DFT results

## cubic ScIr7 (space group Fm-3m)
r²SCAN results
plasma frequency ω_p: 7.37 eV
rms band velocity at the Fermi level: 6.62 ×10⁵ m/s
product of electrical resistivity ρ and carrier mean free path λ: 6.81 ×10⁻¹⁶ Ω m²

## hexagonal CeCuSn (space group P6_3/mmc)
r²SCAN results
plasma frequency ω_p: 1.61 eV
rms band velocity at the Fermi level: 4.14 ×10⁵ m/s
product of electrical resistivity ρ and carrier mean free path λ: 85.5 ×10⁻¹⁶ Ω m²
minimum plasma frequency: 1.02 eV
ħω_p (max): 1.83 eV
best-axis ρλ: 67.9 ×10⁻¹⁶ Ω m²

## orthorhombic La2YCo (space group Pnma)
r²SCAN results
plasma frequency ω_p: 1.54 eV
rms band velocity at the Fermi level: 1.71 ×10⁵ m/s
product of electrical resistivity ρ and carrier mean free path λ: 38.5 ×10⁻¹⁶ Ω m²
minimum plasma frequency: 1.50 eV
ħω_p (max): 1.64 eV
best-axis ρλ: 35.0 ×10⁻¹⁶ Ω m²

## monoclinic BaAuGa11 (space group C2/m)
r²SCAN results
plasma frequency ω_p: 5.71 eV
rms band velocity at the Fermi level: 8.54 ×10⁵ m/s
product of electrical resistivity ρ and carrier mean free path λ: 13.9 ×10⁻¹⁶ Ω m²
minimum plasma frequency: 5.13 eV
ħω_p (max): 6.21 eV
best-axis ρλ: 11.9 ×10⁻¹⁶ Ω m²

## Y2Ga12Al (space group P4/nbm)
r²SCAN results
plasma frequency ω_p: 3.74 eV
rms band velocity at the Fermi level: 7.30 ×10⁵ m/s
product of electrical resistivity ρ and carrier mean free path λ: 27.6 ×10⁻¹⁶ Ω m²
minimum plasma frequency: 2.64 eV
ħω_p (max): 4.18 eV
best-axis ρλ: 22.8 ×10⁻¹⁶ Ω m²

## Na2InPuTe4 (space group P2/m)
r2SCAN+rVV10 results
plasma frequency ω_p: 1.30 eV
rms band velocity at the Fermi level: 3.94 ×10⁵ m/s
product of electrical resistivity ρ and carrier mean free path λ: 122 ×10⁻¹⁶ Ω m²
minimum plasma frequency: 0.45 eV
ħω_p (max): 1.76 eV
best-axis ρλ: 64.2 ×10⁻¹⁶ Ω m²

## monoclinic Ti8CN3 (space group C2/m)
r²SCAN results
plasma frequency ω_p: 3.23 eV
rms band velocity at the Fermi level: 2.89 ×10⁵ m/s
product of electrical resistivity ρ and carrier mean free path λ: 14.5 ×10⁻¹⁶ Ω m²
minimum plasma frequency: 3.06 eV
ħω_p (max): 3.34 eV
best-axis ρλ: 13.6 ×10⁻¹⁶ Ω m²

## tetragonal La4Ni3Al16 (space group P4/mmm)
r²SCAN results
plasma frequency ω_p: 2.86 eV
rms band velocity at the Fermi level: 4.59 ×10⁵ m/s
product of electrical resistivity ρ and carrier mean free path λ: 30.1 ×10⁻¹⁶ Ω m²
minimum plasma frequency: 1.80 eV
ħω_p (max): 3.27 eV
best-axis ρλ: 23.6 ×10⁻¹⁶ Ω m²

## tetragonal La2TaRh3As4 (space group P-4m2)
r²SCAN results
plasma frequency ω_p: 2.79 eV
rms band velocity at the Fermi level: 3.90 ×10⁵ m/s
product of electrical resistivity ρ and carrier mean free path λ: 29.9 ×10⁻¹⁶ Ω m²
minimum plasma frequency: 1.08 eV
ħω_p (max): 3.33 eV
best-axis ρλ: 22.0 ×10⁻¹⁶ Ω m²

## orthorhombic Ca3MgGa (space group Cmcm)
r²SCAN results
plasma frequency ω_p: 3.28 eV
rms band velocity at the Fermi level: 4.45 ×10⁵ m/s
product of electrical resistivity ρ and carrier mean free path λ: 21.6 ×10⁻¹⁶ Ω m²
minimum plasma frequency: 3.17 eV
ħω_p (max): 3.48 eV
best-axis ρλ: 20.8 ×10⁻¹⁶ Ω m²

## HfMn4Ni15 (space group P4/mmm)
r²SCAN results
plasma frequency ω_p: 3.74 eV
rms band velocity at the Fermi level: 3.94 ×10⁵ m/s
product of electrical resistivity ρ and carrier mean free path λ: 16.3 ×10⁻¹⁶ Ω m²
minimum plasma frequency: 3.01 eV
ħω_p (max): 4.06 eV
best-axis ρλ: 13.8 ×10⁻¹⁶ Ω m²

## orthorhombic La6RhIn3 (space group Pnnm)
r²SCAN results
plasma frequency ω_p: 1.74 eV
rms band velocity at the Fermi level: 2.14 ×10⁵ m/s
product of electrical resistivity ρ and carrier mean free path λ: 37.8 ×10⁻¹⁶ Ω m²
minimum plasma frequency: 1.68 eV
ħω_p (max): 1.85 eV
best-axis ρλ: 36.0 ×10⁻¹⁶ Ω m²

## tetragonal Sc2PdGa9 (space group P4/mmm)
r²SCAN results
plasma frequency ω_p: 5.03 eV
rms band velocity at the Fermi level: 7.54 ×10⁵ m/s
product of electrical resistivity ρ and carrier mean free path λ: 15.9 ×10⁻¹⁶ Ω m²
minimum plasma frequency: 4.33 eV
ħω_p (max): 5.35 eV
best-axis ρλ: 14.0 ×10⁻¹⁶ Ω m²

## monoclinic Sn8Sb4Te3 (space group C2/m)
r2SCAN+rVV10 results
plasma frequency ω_p: 3.69 eV
rms band velocity at the Fermi level: 6.24 ×10⁵ m/s
product of electrical resistivity ρ and carrier mean free path λ: 24.7 ×10⁻¹⁶ Ω m²
minimum plasma frequency: 3.27 eV
ħω_p (max): 4.15 eV
best-axis ρλ: 20.4 ×10⁻¹⁶ Ω m²

## orthorhombic NiTiVS4 (space group Imma)
r²SCAN results
plasma frequency ω_p: 1.16 eV
rms band velocity at the Fermi level: 1.74 ×10⁵ m/s
product of electrical resistivity ρ and carrier mean free path λ: 69.9 ×10⁻¹⁶ Ω m²
minimum plasma frequency: 0.64 eV
ħω_p (max): 1.52 eV
best-axis ρλ: 42.4 ×10⁻¹⁶ Ω m²

## monoclinic Ta5NbRu4 (space group C2/m)
r²SCAN results
plasma frequency ω_p: 3.53 eV
rms band velocity at the Fermi level: 3.28 ×10⁵ m/s
product of electrical resistivity ρ and carrier mean free path λ: 15.3 ×10⁻¹⁶ Ω m²
minimum plasma frequency: 2.82 eV
ħω_p (max): 4.27 eV
best-axis ρλ: 10.8 ×10⁻¹⁶ Ω m²

## tetragonal SrCuZn6 (space group P4/mmm)
r²SCAN results
plasma frequency ω_p: 6.35 eV
rms band velocity at the Fermi level: 8.23 ×10⁵ m/s
product of electrical resistivity ρ and carrier mean free path λ: 10.6 ×10⁻¹⁶ Ω m²
minimum plasma frequency: 5.53 eV
ħω_p (max): 6.72 eV
best-axis ρλ: 9.27 ×10⁻¹⁶ Ω m²

## Ca2Ga3Al2 (space group C2/m)
r²SCAN results
plasma frequency ω_p: 4.50 eV
rms band velocity at the Fermi level: 7.50 ×10⁵ m/s
product of electrical resistivity ρ and carrier mean free path λ: 19.3 ×10⁻¹⁶ Ω m²
minimum plasma frequency: 3.02 eV
ħω_p (max): 5.60 eV
best-axis ρλ: 13.3 ×10⁻¹⁶ Ω m²

## orthorhombic VCrPt2 (space group Cmmm)
r²SCAN results
plasma frequency ω_p: 3.79 eV
rms band velocity at the Fermi level: 2.90 ×10⁵ m/s
product of electrical resistivity ρ and carrier mean free path λ: 11.5 ×10⁻¹⁶ Ω m²
minimum plasma frequency: 3.44 eV
ħω_p (max): 4.37 eV
best-axis ρλ: 8.77 ×10⁻¹⁶ Ω m²

## tetragonal ScPt2In7 (space group I4/mmm)
r²SCAN results
plasma frequency ω_p: 4.90 eV
rms band velocity at the Fermi level: 8.41 ×10⁵ m/s
product of electrical resistivity ρ and carrier mean free path λ: 18.9 ×10⁻¹⁶ Ω m²
minimum plasma frequency: 3.85 eV
ħω_p (max): 5.35 eV
best-axis ρλ: 16.1 ×10⁻¹⁶ Ω m²

## hexagonal La3CSb (space group P6_3/mmc)
r2SCAN+rVV10 results
plasma frequency ω_p: 2.56 eV
rms band velocity at the Fermi level: 3.03 ×10⁵ m/s
product of electrical resistivity ρ and carrier mean free path λ: 25.1 ×10⁻¹⁶ Ω m²
minimum plasma frequency: 2.47 eV
ħω_p (max): 2.72 eV
best-axis ρλ: 19.5 ×10⁻¹⁶ Ω m²

## V5Cr4Fe (space group P4/mmm)
r²SCAN results
plasma frequency ω_p: 4.80 eV
rms band velocity at the Fermi level: 3.94 ×10⁵ m/s
product of electrical resistivity ρ and carrier mean free path λ: 9.31 ×10⁻¹⁶ Ω m²
minimum plasma frequency: 4.08 eV
ħω_p (max): 5.13 eV
best-axis ρλ: 8.01 ×10⁻¹⁶ Ω m²

## tetragonal Mg2Rh3In (space group P4/mmm)
r²SCAN results
plasma frequency ω_p: 5.92 eV
rms band velocity at the Fermi level: 7.31 ×10⁵ m/s
product of electrical resistivity ρ and carrier mean free path λ: 10.6 ×10⁻¹⁶ Ω m²
minimum plasma frequency: 5.45 eV
ħω_p (max): 6.14 eV
best-axis ρλ: 9.67 ×10⁻¹⁶ Ω m²

## Ti4AlC2Sb (space group P-6m2)
r²SCAN results
plasma frequency ω_p: 3.93 eV
rms band velocity at the Fermi level: 4.94 ×10⁵ m/s
product of electrical resistivity ρ and carrier mean free path λ: 16.1 ×10⁻¹⁶ Ω m²
minimum plasma frequency: 1.82 eV
ħω_p (max): 4.64 eV
best-axis ρλ: 11.7 ×10⁻¹⁶ Ω m²